Simulation summary

Q: What does ωB97X-D3(BJ) give for gaseous WBr4⁻ (quartet, anion of: tungsten tetrabromide)?
A: The center–ligand internuclear distance R(W–Br) is 2.474 Å, the smallest Br–W–Br valence angle is 92 degrees and the θ_max(Br–W–Br) is 119 degrees.

Task: estimate the ωB97X-D3(BJ) result for the WBr₄ + CH₃Br abstraction channel of the gas-phase WBr₅ + CH₃ reaction.
Answer: W–Br bond distance (reacting bond, first reactant) 2.39 Å, MBO of the reacting W–Br bond in reactant 1 1.20 and Hirshfeld partial charge on the W atom of the first reactant 0.39 e

Q: What does ωB97X-D3(BJ) give for gaseous WBr⁻ (quintet, anion of: tungsten monobromide) (remark: a ground state's spin is unsure)?
A: The W–Br distance is 2.515 Å.

Task: estimate the ωB97X-D3(BJ) result for the product complex of the gas-phase silylation WBr5 + Si2H6 → W(SiH3)Br4 + SiH3Br (doublet).
Answer: W-Br internuclear distance for the bond broken in going from reactants to products 4.04 Å, MBO(W–Br) for the bond broken during the reaction 0.03, bond length d_Si–Si of the cleaving bond 4.06 Å, MBO(Si–Si), bond broken by the reaction 0.00, r(W–Si) for the bond made in the reaction 2.39 Å and bond order (Mayer) of the W–Si bond formed on going from reactants to products 1.04

Q: What does PBE0-D3(BJ) give for gaseous WOBr4?
A: The r(W–Br) between the central atom and the ligand is 2.44 Å, the r(W–O) between the central atom and the ligand is 1.661 Å, the partial charge on the central W from intrinsic atomic orbitals is 1.39 e and the q(W) from Bader analysis, central atom is 2.41 e.